Crystal; Space group; Functional; Average electron effective mass [m_0]
LiBeZrAu; F-43m; GGA-PBEsol; 0.96
Mg2Zn3Se2Te3; R3m; MGGAC; 0.26